Computed values

## In₀.₅Ga₀.₅As(110) (clean surface), Cl atom (bonded to Mo) of intact adsorbed MoO2Cl2, coverage 0.69 × 10¹⁴ cm⁻²
r2SCAN+rVV10 results
remark: the alloy is an ordered stand-in
bond length Cl-Mo: 2.29 Å
height above the adsorbate-free surface's top heavy atom: 3.4 Å

## bare (1̄11) surface of monoclinic HfO₂, Cl atom (bonded to Mo; 4.0 Å above the adsorbate-free surface's top heavy atom) of intact adsorbed MoOCl4, coverage 0.76 × 10¹⁴ cm⁻²
r2SCAN+rVV10 results
bond length Cl-Mo: 2.28 Å